First-principles data

trigonal HfNb<sub>2</sub>CN<sub>2</sub> (space group P3m1), ε<sub>biax</sub> = -1.5% in the (0001) plane by PBE -> DOS within ~0.2 eV of E<sub>F</sub> 0.401 states/eV per atom
tetragonal PtNiSi<sub>2</sub> (space group P4mm) by PBEsol -> DOS within ~0.2 eV of E<sub>F</sub> 0.266 states/eV per atom, avg. Fermi velocity v<sub>F</sub> 5.630 10⁵ m/s
CuSnO2 (space group Imma) by PBEsol -> DOS within ~0.2 eV of E<sub>F</sub> 0.460 states/eV per atom, DOS spin polarization near E<sub>F</sub> 11.64 %, largest local magnetic moment (spin contribution) 0.174 μ_B
cubic Li<sub>2</sub>Pb (space group Fd-3m) by LDA -> DOS within ~0.2 eV of E<sub>F</sub> 0.449 states/eV per atom
TaNbCo6 (space group P4/mmm), +1.6% biaxial strain in the (001) plane, other dimensions held by PBEsol -> DOS within ~0.2 eV of E<sub>F</sub> 1.051 states/eV per atom, mean in-plane stress σ<sub>∥</sub> (positive = tensile) 8.998 GPa
orthorhombic RuCoPtNi (space group Pmmm) by PBE (remark: not the ground state) -> DOS within ~0.2 eV of E<sub>F</sub> 1.543 states/eV per atom, DOS spin polarization near E<sub>F</sub> -7.56 %, largest local magnetic moment (spin contribution) 1.405 μ_B
hexagonal MoN (space group P6<sub>3</sub>/mmc) by LDA -> DOS within ~0.2 eV of E<sub>F</sub> 0.389 states/eV per atom
HfSi4C3Ge2 (space group I-4m2), -1% uniaxial strain along [001] by LDA -> DOS within ~0.2 eV of E<sub>F</sub> 0.286 states/eV per atom